Computed values

crystal & space group & method & result \\
\hline
orthorhombic CuTaSe3 & Pnma & hybrid DFT (HSE06) & calculated least direct gap 0.80 eV; calculated band gap with spin-orbit coupling 0.70 eV; calculated least direct gap with spin-orbit coupling 0.72 eV \\
tetragonal Rb3Mg2Br2Cl5 & I4/mmm & hybrid DFT (HSE06) & calculated least direct gap 5.81 eV; calculated band gap with spin-orbit coupling 5.68 eV \\